When CuAl2Se3I (space group Cm) is calculated with SevenNet-0 (machine-learned potential), the minimum optical phonon frequency ω_min at the Γ point (imaginary modes negative) is 40.05 cm^-1.
We ran r²SCAN on MoHfSi2C4 (space group P3m1) (+2% isotropic strain within the (0001) plane) and found that its minimum optical phonon frequency ω_min at the Γ point (imaginary modes negative) is 52.40 cm^-1.
We ran GGA-PBEsol on WSc5YO12 (space group P1) (+2% biaxial strain parallel to (001), zero out-of-plane strain) and found that its minimum optical phonon frequency ω_min at the Γ point (imaginary modes negative) is 113.4 cm^-1, its average high-frequency dielectric constant is 5.144 and its static refractive index n(0) averaged over directions is 2.268.
When RaLi4Sb2 (space group R-3m) (+0.5% isotropic strain within the (0001) plane) is calculated with HSE, the minimum optical phonon frequency ω_min at the Γ point (imaginary modes negative) is 59.49 cm^-1.
We ran r²SCAN on Sr5Se4Te (space group I4/m) and found that its minimum optical phonon frequency ω_min at the Γ point (imaginary modes negative) is 66.45 cm^-1, its lattice thermal conductivity at 300 K, averaged over x, y and z is 6.554 W m-1 K-1, its κph(300 K) perpendicular to the c axis is 6.352 W m-1 K-1, its κL along the c axis at 300 K is 6.958 W m-1 K-1 and its lattice thermal conductivity (κxx + κyy + κzz)/3 at 300 K with one isotope per element is 6.728 W m-1 K-1.
When Al4CaAs4Se (space group R3m) is calculated with r²SCAN, the minimum optical phonon frequency ω_min at the Γ point (imaginary modes negative) is -25.03 cm^-1, the average high-frequency dielectric constant is 7.487 and the static refractive index n(0) averaged over directions is 2.736.
We ran GGA-PBEsol on Cu2SrBaS2F2 (space group P4mm) ([110]–[001] shear strain: +2.4%) and found that its minimum optical phonon frequency ω_min at the Γ point (imaginary modes negative) is 65.91 cm^-1, its average high-frequency dielectric constant is 5.701 and its static refractive index n(0) averaged over directions is 2.388.
We ran r²SCAN on Cd2Mg2Ca (space group I4/mmm) and found that its minimum optical phonon frequency ω_min at the Γ point (imaginary modes negative) is 72.61 cm^-1.
We ran r²SCAN on Nb3TaC2As2 (space group P3m1) and found that its minimum optical phonon frequency ω_min at the Γ point (imaginary modes negative) is 101.0 cm^-1.
We ran rev-vdW-DF2 on kawazulite (Bi2Te2Se) ([11-20]–[1-100] shear strain: +1.8%) and found that its minimum optical phonon frequency ω_min at the Γ point (imaginary modes negative) is 38.12 cm^-1.
We ran r²SCAN on MgSbS2Br (space group C2/m) and found that its minimum optical phonon frequency ω_min at the Γ point (imaginary modes negative) is 44.34 cm^-1.
When PbCdSe2 (space group R-3m) (+2% uniaxial strain along [0001]) is calculated with GGA-PBEsol, the minimum optical phonon frequency ω_min at the Γ point (imaginary modes negative) is 61.42 cm^-1, the lattice thermal conductivity at 300 K, averaged over x, y and z is 1.315 W m-1 K-1, the κph(300 K) perpendicular to the c axis is 1.244 W m-1 K-1, the κL along the c axis at 300 K is 1.456 W m-1 K-1 and the lattice thermal conductivity (κxx + κyy + κzz)/3 at 300 K with one isotope per element is 1.318 W m-1 K-1.
We ran SOGGA11 on ZnPtTiMg (space group F-43m) and found that its minimum optical phonon frequency ω_min at the Γ point (imaginary modes negative) is 90.54 cm^-1.
We ran BLYP on LiO (space group P4_2/mnm) (+1.6% strain applied along the [100] axis) and found that its minimum optical phonon frequency ω_min at the Γ point (imaginary modes negative) is 138.8 cm^-1.
We ran GGA-PBEsol on Ag2P2O7 (space group C2/m) (remark: doubtful: two programs disagree under PBEsol) and found that its minimum optical phonon frequency ω_min at the Γ point (imaginary modes negative) is 52.35 cm^-1.
When Ni8Sn (space group I4/mmm) (-1.5% biaxial strain in the (001) plane) is calculated with SevenNet-l3i5 (machine-learned potential), the minimum optical phonon frequency ω_min at the Γ point (imaginary modes negative) is 110.7 cm^-1.
When CoTeI (space group Pmmn) (+2.4% strain along [100], no Poisson relaxation) is calculated with rVV10, the minimum optical phonon frequency ω_min at the Γ point (imaginary modes negative) is 50.93 cm^-1.
We ran r²SCAN on Pb2Ru (space group I4/mcm) (pressure: 1.5 GPa) and found that its minimum optical phonon frequency ω_min at the Γ point (imaginary modes negative) is 49.50 cm^-1.
We ran SevenNet-0 (machine-learned potential) on Ag2Ge4Sb5As (space group Cm) and found that its minimum optical phonon frequency ω_min at the Γ point (imaginary modes negative) is 24.64 cm^-1.
We ran SevenNet-l3i5 (machine-learned potential) on AlGa3In3As7 (space group R3m) and found that its minimum optical phonon frequency ω_min at the Γ point (imaginary modes negative) is 26.46 cm^-1.
When Sc2HfZrN2O4 (space group C2) is calculated with MACE-MPA-0+D3(BJ) (machine-learned potential), the minimum optical phonon frequency ω_min at the Γ point (imaginary modes negative) is -82.46 cm^-1.
We ran GGA-PBEsol on OsMn4Ta (space group F-43m) and found that its minimum optical phonon frequency ω_min at the Γ point (imaginary modes negative) is 100.4 cm^-1.
When Mn3V6Ti2Hf (space group Immm) (-2.4% isotropic strain within the (001) plane) is calculated with r²SCAN, the minimum optical phonon frequency ω_min at the Γ point (imaginary modes negative) is 138.9 cm^-1.
We ran r²SCAN on PdNiO2 (space group R-3m) (-0.5% biaxial strain in the (0001) plane) and found that its minimum optical phonon frequency ω_min at the Γ point (imaginary modes negative) is 146.5 cm^-1.
We ran HSE on CrLi2O2 (space group P-3m1) (remark: not the ground state) and found that its minimum optical phonon frequency ω_min at the Γ point (imaginary modes negative) is -129.9 cm^-1.
We ran GGA-PBEsol on AgMnF6 (space group R-3) (remark: doubtful) and found that its minimum optical phonon frequency ω_min at the Γ point (imaginary modes negative) is 65.89 cm^-1.
We ran GGA-PBEsol on Y2S2Te (space group Immm) and found that its minimum optical phonon frequency ω_min at the Γ point (imaginary modes negative) is 34.09 cm^-1.
We ran r²SCAN on CoGe2 (space group Cmce) and found that its minimum optical phonon frequency ω_min at the Γ point (imaginary modes negative) is 117.2 cm^-1.
We ran HISS on SnCuNb (space group P6_3/mmc) (remark: doubtful: the run may have ended in a false, metastable or unconverged electronic or spin state) and found that its minimum optical phonon frequency ω_min at the Γ point (imaginary modes negative) is -151.7 cm^-1.
When GaPt5 (space group P-62m) is calculated with HSE, the minimum optical phonon frequency ω_min at the Γ point (imaginary modes negative) is 37.28 cm^-1.
We ran HSE on CaSWO6 (space group P3) and found that its minimum optical phonon frequency ω_min at the Γ point (imaginary modes negative) is 117.6 cm^-1.
When Ga4N3P (space group P3m1) is calculated with r²SCAN, the minimum optical phonon frequency ω_min at the Γ point (imaginary modes negative) is 76.00 cm^-1.